Calculated properties

We ran rev-vdW-DF2//r2SCAN+rVV10 on Si(100)-(2×1), with one H on each dimer atom, after adsorbing 2.5 HF per nm² (1.18 nm² cell) (remark: a rebuilt layer, which a real surface needn't reach; r2SCAN+rVV10 missed its lab check on level shifts) and found that its ΔE_vac vs. the unmodified surface (referenced to the potential deep in the slab) is 0.38 eV.
We ran r2SCAN ΔSCF on r2SCAN+rVV10 geometries on a Co atom (in C12H10Co2O6; bonded to 5 C, and to Al of the surface) of reacted dicobalt hexacarbonyl tert-butylacetylene (rearranged) on bare AlN(10-10) (coverage 0.59 per nm²) (remark: not checked against measurements; other products may be lower; less sure, as electrons probably drifted into a level that the hole pulls down; less sure for a transition metal in a compound) and found that its core-level Co 2p3/2 binding-energy shift (relative to Co bonded to 5 C and Co in gaseous CCTBA) is -1.03 eV and its final-state (screening) part of the Co 2p3/2 shift (relative to Co bonded to 5 C and Co in gaseous CCTBA) is -1.09 eV.
We ran PBEsol ΔSCF on r2SCAN+rVV10 geometries on a surface Cu atom (bonded to H and O, and to Si of the adsorbate; 0.6 Å below the adsorbate-free surface's top heavy atom; one of 2 alike) beside reacted Si2H6 (split into SiH3 (on Cu and O) and SiH3 (on Cu)) on bare Cu2O(111) surface (coverage = 0.81/nm2) (remark: its lab check passed, but had no case like this; another termination may be more stable; the surface is metastable, as it has a lower form; includes a rearrangement of the slab; other products may be lower; less sure for a transition metal in a compound) and found that its ΔBE(Cu 2p3/2) vs. the substrate peak is 0.90 eV.
When a surface O atom (bonded to H and Ga, and to Zn of the adsorbate; level with the adsorbate-free surface's top heavy atom; one of 2 alike) beside the adsorbed product of the step O-ZnEt* + H2O → O-Zn(OH)* + C2H6 (earlier: ZnEt2 binds at O-H and loses Et as C2H6) on OH-terminated β-Ga2O3(010) with 5.8 terminal and 5.8 bridging hydroxyls per nm² (coverage = 0.73/nm2) is calculated with r2SCAN ΔSCF on r2SCAN+rVV10 geometries (remark: its lab check passed, but had no case like this; the product may have lower forms), the EB(O 1s) (adsorbate-free surface E_vac = 0, calibrated to one experimental line) is 537.28 eV, the ΔBE(O 1s) vs. the substrate peak is 1.54 eV, the initial-state term of ΔEB(O 1s) relative to the substrate line is 0.54 eV and the final-state relaxation term in BE(O 1s) − BE(substrate O 1s) is 1.00 eV.